Simulation summary

RPBE predicts that the N-terminated rock-salt TaN(111) / Si-terminated fluorite CoSi2(111) junction (bottom-to-top order, 13:9 surface-cell match, maximum strain 0.3%, 14° twist between close-packed rows of successive crystals) (remark: the same calculation in r2SCAN missed its lab check; an idealized interface; a layer is distorted or partly rebuilt; counted to the lower form of the bare face) has a work of adhesion (between the lower TaN and the upper CoSi2) of 0.71 J/m².
r2SCAN predicts that interstitial W in cubic Sc2O3 (Ia-3) (in the lowest form on its migration path) (remark: the supercell may bias an open shell's anisotropy; not checked against measurements) has a lowest principal value of the elastic dipole (positive if it expands the crystal) (charge +2, Fermi level at the valence band top) of 13.7 eV, a middle principal value of the elastic dipole (positive if it expands the crystal) (charge +2, Fermi level at the valence band top) of 16.3 eV and a highest principal value of the elastic dipole (positive if it expands the crystal) (charge +2, Fermi level at the valence band top) of 17.9 eV.